First-principles data

SrMg5Y4 [P4/mmm], lanthanum dopant on an yttrium site (LaY) (next to 8 Mg and 6 Y), 1 in every 16 substituted by r2SCAN → substitution energy 0.07 eV
ScNbSi [I4/mmm], neutral vacancy on the silicon sublattice (VSi), 30-atom supercell, elemental reference states by HSE06 (remark: doubtful: it includes the strain energy of another functional's geometry) → formation energy 3.19 eV
BeGeN2 [I-42d], (110) surface, 8.9 Å film by PBEsol → surface energy 2.27 J/m2
ZrWN2 [P-6m2], oxygen dopant on a nitrogen site (ON) (next to 2 W and 3 Zr), 1 in every 16 substituted by HSE06 → density of states within about 0.4 eV of the Fermi level 0.298 states/eV per atom
HP3-silicon(IV) sulfide, rhenium dopant on a silicon site (ReSi), 1 in every 8 substituted by WC → net spin moment of the cell 1 μB, largest spin moment on one atom 0.540 μB
α-quartz silicon(IV) oxide [P3_221], iridium dopant on a silicon site (IrSi), 1 in every 9 substituted by B3PW91 → calculated widest gap near the Fermi level 2.615 eV, calculated gap between filled and empty levels 2.615 eV, net spin moment of the cell 1 μB, largest spin moment on one atom 0.633 μB [experiment: undoped SiO2 (quartz, P3121): band gap 9.0 eV (approximate)]
MgTi4O8 [F-43m] by HSE06 → calculated band gap 0.00 eV
V3W3N4 [P4mm] by PBEsol → formation energy -0.76 eV/atom
CdZn3Se2Te2 [Cm] by PBEsol → volume 26.5 Å³/atom
CoPTe [P2_13] by PBEsol → hole mass (harmonic mean over directions) 0.335 m_e, shear modulus (Hill average) 101.8 GPa, Young's modulus (Hill average) 246.5 GPa, elastic constant C11 326.8 GPa, elastic constant C12 49.26 GPa
Ba4PtP, (001) slab, approximately 10 Å thick, indexed in the ordered unit cell, with Rh on the outermost Pt sites by PBEsol → density of states within about 0.2 eV of the Fermi level 0.794 states/eV per atom, spin polarisation near the Fermi level 10.71 %, largest spin moment on one atom 0.033 μB
CaBiO2Cl (010) surface [P2_1/m], 4.1 Å thick film by vdW-DF3-opt1 → calculated smallest direct gap 3.198 eV
Zr6RhAs2 [P31m], neutral nitrogen interstitial (N_i), supercell size: 27 atoms by PBEsol → density of states within about 0.4 eV of the Fermi level 0.676 states/eV per atom
Tl16AlGa [C2/m] by SOGGA → density of states within about 0.4 eV of the Fermi level 0.440 states/eV per atom
CdHfF6 (001) surface [Fm-3m], 8.4 Å thick film by PBEsol → surface energy 0.27 J/m2
Ru3PtGa4 [R-3m], (10-10) surface, 6.1 Å film by GAM (remark: doubtful: it includes the strain energy of another functional's geometry) → surface energy 2.25 J/m2
B4P2AsSb [Pmm2], Ge substituting for B (next to 2 P and 2 Sb), 1 in 16 by PBEsol → substitution energy 2.21 eV
CoGaGe (100) surface [P4/nmm], 3.9 Å thick film by LDA (remark: doubtful: it includes the strain energy of another functional's geometry) → surface energy 1.66 J/m2
Ca2In8Ga [P4/mmm], neutral carbon interstitial (C_i), 33-atom supercell, elemental reference states by PBEsol (remark: doubtful: it relaxed to a cell whose proportions differ from the given one's by over 8%) → formation energy 2.48 eV
SrMg3La2 (101) surface [P4/mmm], 15.1 Å thick film by MS1 → calculated band gap 0.00 eV
Li8N2Te [I4_1md], bismuth dopant on a tellurium site (BiTe), 1 in every 4 substituted by r2SCAN → substitution energy 2.46 eV
InGa2As2Sb [Cm] by HSE06 → calculated smallest direct gap 0.575 eV
V3Cr3Ge2 [R32], (10-10) surface, 5.6 Å film by PBEsol (remark: doubtful) → magnetic moment 0.00 μB/atom
CoAsS [Pmn21] by HISS → calculated band gap 1.24 eV [experiment: CoAsS (cobaltite, Pca21): band gap 0.75 eV (298 K)]